Crystal; Symmetry; System; Method; Remark; Formation energy [eV per atom]; observed
Ca2SbVO6; I4/m; -; GGA-PBE; -; -2.32; -
Sc₃TiAl₂O₉; P4/mmm; -; SCAN; doubtful: it includes the strain energy of another functional's geometry; -3.19; -
AuSbS₂; P3m1; -; GGA-PBEsol; -; 0.06; -
BiSb₃SeTe₅; Cm; -; r2SCAN+D3(BJ)-ATM; -; -0.15; -
B2 LiCl; -; -; GGA-PBE; -; -1.58; LiCl (phase not stated): formation enthalpy -97.6 kcal/mol (from solid metal and gaseous halogen)
TaWAl₆; P4/mmm; -; LDA; -; -0.23; -
Ni₂PAs; Amm2; Amm2 ordering, 50% unlike pairs; GGA-PBEsol; -; -0.41; -
Si6GeSn5; Cm; -; GGA-PBEsol; -; 0.20; -
Pt2SSe3; P3m1; -; TPSS; doubtful: it includes the strain energy of another functional's geometry; -0.29; -
Hf₂GeTiO₈; P4̄m2; -; MACE-MPA-0 (machine-learned potential); -; -2.92; -
NaScZn₄As₄; P2/m; -; LDA; -; -0.44; -
HfNbN₂; P6̄m2; -; PET-OMAD-S (machine-learned potential); -; -1.61; -
GeSb₂STe₃; -; two-dimensional (2D) nanosheet; PET-OMAD-S (machine-learned potential); -; -0.13; -
SnMoS4; P2/m; -; LDA; doubtful: it includes the strain energy of another functional's geometry; -0.56; -
HfWSe₅; I4mm; -; LAK; doubtful: it includes the strain energy of another functional's geometry; -0.21; -
CsKO; F4̄3m; -; r²SCAN; doubtful: it includes the strain energy of another functional's geometry; -1.04; -
Pd3Cd3Bi2; Pm; -; AM05; doubtful: it includes the strain energy of another functional's geometry; -0.20; -
ScTi₆V; P6̄m2; -; PET-OMAD-S (machine-learned potential); -; 0.11; -
Sc₅SbSe₂Te₇; P3m1; -; r2SCAN+D3(BJ); -; -1.29; -
YLuO3; P3m1; P3m1 order with 17% unlike pairs; GGA-PBE; -; -3.49; -
SiWO₅; Pmma; -; GGA-PBEsol; -; -2.16; -
SrZrPd₄Si₄; P4mm; -; r²SCAN; doubtful: it includes the strain energy of another functional's geometry; -0.72; -
TiNbO₄; I4̄m2; -; GGA-PBEsol; doubtful: it includes the strain energy of another functional's geometry; -2.88; -
Sn₂TeO₅; C2/c; -; GGA-PBEsol; doubtful; -1.19; -
Zr3TiO8; Pm-3m; -; GGA-PBEsol; -; -3.32; -
In₂GaAl₃N₆; Cm; -; SevenNet-0 (machine-learned potential); -; -0.74; -
Pb5C4Ge; R3m; -; MS2; doubtful: it includes the strain energy of another functional's geometry; 1.36; -
Mg3SeTe2; Imm2; -; PET-MAD-S 1.6 (machine-learned potential); -; -1.20; -
NbSbCl; R3m; -; LDA; -; -0.76; -
ScGaN2; P4/mmm; -; PET-OMAD-S (machine-learned potential); -; -1.06; -
Ta₃Hf₂C₅; C2/m; -; GGA-PBE; -; -0.82; -
BaPbRu₂O₆; I4̄2m; -; r²SCAN; doubtful: it includes the strain energy of another functional's geometry; -1.59; -